Sc3Ti4Ge2N10 in R-3m, No. 166
functional: r2SCAN
electrical resistivity of a square nanowire 8 nm wide at 300 K (r2SCAN, with any SOC correction): 36.7 μΩ-cm
Drude momentum relaxation time of electrons at 300 K in r2SCAN, with any spin-orbit coupling correction included: 9.3 fs
phonon-limited resistivity at 77 K from the Ziman formula (r2SCAN, including any spin-orbit correction): 2.32 μΩ-cm
bare plasma frequency from the r2SCAN functional, after any correction for spin-orbit effects: 3.58 eV
relative temperature coefficient of the electron-phonon resistivity, d(ln ρ)/dT, at 300 K: 0.481 % per K
resistivity anisotropy ρ_max/ρ_min (r2SCAN, with any spin-orbit correction): 437.82